formula  functional  ionization energy [eV]
wurtzite indium(III) nitride(10-10) slab  r²SCAN  5.2